formula & symmetry & case & method & result \\
\hline
Ti2Pt2Se5Te3 & P3m1 & - & OFR2 & electronic density of states near the Fermi level (within about 0.4 eV) 0.500 states/eV per atom \\
NiTi & P31m & at 2 GPa & r2SCAN & electronic density of states near the Fermi level (within about 0.4 eV) 0.914 states/eV per atom; spin polarisation of the electronic states near the Fermi level 21.71 %; largest atomic spin magnetic moment 0.366 Bohr magnetons \\